crystal & space group & lab value & functional & remark & calculated band gap [eV] \\
\hline
magnesium zinc selenide (Mg$_4$ZnSe$_5$) & P2$_1$ & - & r2SCAN+rVV10 & - & 3.1 \\
PtAg$_2$ intermetallic & P$\bar{3}$m1 & - & r2SCAN & - & 0.0 \\
BaGaIO$_6$ & P312 & - & HSE06 & - & 4.6 \\
Cd$_2$Si$_2$AsP$_3$ & C2 & - & HSE06 & - & 1.9 \\
Er2GaSe & Cmcm & - & r2SCAN+rVV10 & 4f levels left out & 0.0 \\
As$_2$TeSe$_2$ & R$\bar{3}$m & As2TeSe2 (amorphous): optical gap 1.01 eV (optical absorption edge) & HSE06 with spin-orbit coupling & - & 0.5 \\
K4HgP2 & R-3m & - & HSE06+D3 & - & 1.8 \\
Ba2La2MgTi3O12 & P1 & - & HSE06 & - & 3.8 \\